First-principles data

Formula & System & Theory & Remark & Arrhenius activation energy referenced to the adsorbed state at 250 °C [eV] & log10(k/s⁻¹) from the adsorbed state at 250 °C & log10(k_−1/s⁻¹) for the reverse step at 250 °C & log10 of the fraction of impinging molecules that react at 250 °C \\
\hline
amorphous SiO2 with 4.1 OH per nm² & reaction [C4H10O3P]* + Ru(tmm)(CO)3 → [C4H10O3P]Ru(tmm)(CO)2* + CO (Ru(tmm)(CO)3 = tricarbonyl(trimethylenemethane)ruthenium) at a full inhibitor layer of butylphosphonic acid (bound by BuPO3H2 + OH* → PC4H10O3* + H2O; 3.4 per nm²), less one molecule per cell,, 1.45 nm² cell, gas at 10 Pa & transition-state theory on rev-vdW-DF2//r²SCAN+rVV10 & not checked against measurements; an unconfirmed saddle; one patch of a glass that a learned potential made; the slab has a lower form; with estimated vibrations & 1.63 & -3.8 & 8.8 & -16.6 \\